With MACE-MPA-0 (machine-learned potential), we obtain for indium at the magnesium position (InMg) in Mg2LaPt [Cmcm, No. 63] (1 in 12) an energy of substitution of -0.27 eV. With HSE06 hybrid DFT, we obtain for a (010) film of PdNiSn (about 9 Å thick (on the ordered crystal's own axes)) a calculated band gap of 0.00 eV. Calculations on BeCu2Br4(100) surface [I-42m, No. 121] (5.6 Å film) with HSE06 hybrid DFT yield a surface energy σ of 0.08 J/m^2. Calculations on La2Zn3AlGe4 [P-4m2] with PET-MAD-S 1.6 (machine-learned potential) yield a ΔE_f of -0.51 eV atom⁻¹. Calculations on 6H-SiC with r2SCAN meta-GGA yield a lattice constant a of 3.079 angstrom and a cell length c of 15.11 angstrom. When it is measured, a = 3.082, c = 15.112 Å (α). With DFT-LDA, we obtain for a 2D sheet of CaBiBS4 [C2/m, No. 12] (1 layer) a m_e* of 0.36 m_e. Calculations on Y3GeTe2 [Immm, No. 71] with r2SCAN+SOC yield a density of states N(E) averaged over approximately E_F ± 0.2 eV of 0.321 states/eV per atom. Calculations on Mg2Sc2Ag3 [R-3m, No. 166] with rev-vdW-DF2 yield a density of states N(E) averaged over approximately E_F ± 0.2 eV of 0.564 states/eV per atom. Calculations on Mg2Zn2SSeTe2 [P-4, No. 81] with vdW-DF2 (remark: doubtful: it includes the strain energy of another functional's geometry) yield a ΔE_f of -0.95 eV atom⁻¹. With r2SCAN meta-GGA, we obtain for In3GaN4 [I-42m, No. 121] a lattice constant a of 4.883 angstrom, a cell length c of 9.720 angstrom, a crystallographic density D_x of 6.737 g/cm³, an average nearest-neighbor distance ⟨d_NN⟩ of 2.041 angstrom and an average distance d_avg from In to the 4 nearest atoms of 2.163 angstrom. With r2SCAN meta-GGA, we obtain for Hg substituting for Zn in FrZnAs [P63/mmc] (1 in 8) a lattice constant a of 4.304 angstrom, a cell length c of 12.10 angstrom, a mean dopant–neighbour distance over the 3 closest atoms of 2.606 angstrom and a volume change per atom of 1.806 %. With r2SCAN+rVV10, we obtain for Pt substituting for Bi (next to 3 S) in Bi3Te2S [P-3m1] (1 in 18) an energy of substitution of 1.51 eV. With BEEF-vdW, we obtain for Y2ScIn2(100) surface [P4/mbm, No. 127] (11.7 Å film) a density of states N(E) averaged over approximately E_F ± 0.2 eV of 1.198 states/eV per atom. Calculations on a neutral Sb vacancy (site 3 of 5) in In5AlAsSb5 [Cm] (36-atom cell, from the pure elements) with r2SCAN+SOC (remark: doubtful: it includes the strain energy of another functional's geometry) yield a defect formation enthalpy ΔH_f of 3.07 eV. Calculations on Cr2Fe(010) surface [Fmmm, No. 69] (9.7 Å film) with r2SCAN meta-GGA (remark: doubtful: the cells may be in different spin or electronic states, so their differences needn't come from the stated change) yield a density of states N(E) averaged over approximately E_F ± 0.2 eV of 0.855 states/eV per atom, a spin polarisation in the vicinity of the Fermi level of -7.75 % and a highest spin moment of any atom of 2.724 μ_B. Calculations on Ti4CuAl [P4/mmm, No. 123] with DFT (PBEsol) yield a density of states N(E) averaged over approximately E_F ± 0.4 eV of 0.969 states/eV per atom. Calculations on hafnium at the zirconium position (HfZr) in ZrPdAs [P31m, No. 157] (1 in 9) with r2SCAN meta-GGA yield a lattice constant a of 6.728 angstrom, a cell length c of 3.963 angstrom, a mean dopant–neighbour distance over the 11 closest atoms of 2.940 angstrom and a volume change per atom of -0.172 %. With DFT (PBEsol), we obtain for a neutral hafnium vacancy (VHf) in full-Heusler HfCo2Ga (32-atom cell) (remark: doubtful) a density of states N(E) averaged over approximately E_F ± 0.4 eV of 0.700 states/eV per atom, a spin polarisation in the vicinity of the Fermi level of 14.75 %, a net spin magnetic moment per cell of 3.486 μ_B and a highest spin moment of any atom of 0.284 μ_B. With N12, we obtain for TaNb4Mn5(101) surface [P4/mmm, No. 123] (11.9 Å film) (remark: doubtful: it includes the strain energy of another functional's geometry) a surface energy σ of 3.43 J/m^2. With PET-OMat-S (machine-learned potential), we obtain for Ti3MoCu2 [P4/mmm, No. 123] a G_VRH of 38.42 GPa, a VRH Young's modulus of 105.1 GPa, an elastic stiffness c11 of 182.6 GPa, an elastic stiffness c12 of 122.5 GPa, an elastic stiffness c13 of 107.2 GPa and an elastic stiffness c33 of 159.1 GPa. Calculations on fluorite-type RaF2(311) surface (9.5 Å film) with PET-MAD-S 1.6+D3(BJ) (machine-learned potential) yield a surface energy σ of 0.77 J/m^2. With LDA (VWN), we obtain for Pd3AuCu(001) surface [C2/c, No. 15] (4.5 Å film) a density of states N(E) averaged over approximately E_F ± 0.2 eV of 1.584 states/eV per atom. Calculations on neutral antisite indium on the sulfur sublattice (InS) (site 4 of 4) in Nb6InS8 [P3, No. 143] (30-atom cell, from the pure elements) with HSE06 hybrid DFT (remark: doubtful: it includes the strain energy of another functional's geometry) yield a defect formation enthalpy ΔH_f of 3.92 eV. Calculations on TaCo2Ni(100) surface [I-4m2, No. 119] (5.4 Å film) with DFT (PBEsol) yield an average nearest-neighbor distance ⟨d_NN⟩ of 2.478 angstrom, a film thickness t from the outermost nuclear positions of 3.643 angstrom and a minimum distance between any two atoms of 2.461 angstrom.